Calculated properties

CsKSe (F-43m) by AM05 -> average electron effective mass 0.34 m_e